DFT results

HSE06 run on cubic ordered Hg0.25Cd0.75S (P-43m) finished: calculated least direct gap = 1.66 eV
HSE06 run on orthorhombic ordered Cd0.4Zn0.6Se0.6S0.4 (Cmc21) finished: calculated least direct gap = 2.26 eV, calculated band gap with spin-orbit coupling = 2.17 eV
HSE06+D3 run on monoclinic Cs6As2Se7 (P21) finished: calculated least direct gap = 1.96 eV, calculated band gap with spin-orbit coupling = 1.86 eV, density = 4.36 g/cm³, energy above competing phases = 16 meV/atom
r2SCANh run on hexagonal Be3ScN3 (P63/mmc) finished: calculated least direct gap = 3.50 eV, density = 3.35 g/cm³, energy above competing phases = 90 meV/atom
HSE06 run on orthorhombic CaGeI4 (Cmmm) finished: calculated least direct gap = 3.05 eV
HSE06 run on tetragonal Ca3CdO4 (P4/mmm) finished: calculated least direct gap = 3.72 eV, calculated band gap with spin-orbit coupling = 3.25 eV
HSE06 run on B4 magnesium selenide finished: calculated least direct gap = 3.66 eV, calculated band gap with spin-orbit coupling = 3.54 eV [experimental value: MgSe (zinc blende, F-43m): band gap 4.05 eV (300 K)]
HSE06 run on hexagonal Rb3Rh2I9 (P63/mmc) finished: calculated least direct gap = 1.73 eV, calculated band gap with spin-orbit coupling = 1.46 eV